Calculated properties

We ran r²SCAN+rVV10 on Co3Ni2Si10 (space group C2/m) and found that its density of electronic states g(E) within roughly 0.4 eV on either side of the Fermi level is 0.205 states/eV per atom.
When a neutral Ge-on-Si antisite in Ti3Co3GeSi2 (space group P31m) (27-atom cell) is calculated with DFT-LDA, the density of electronic states g(E) within roughly 0.4 eV on either side of the Fermi level is 0.747 states/eV per atom.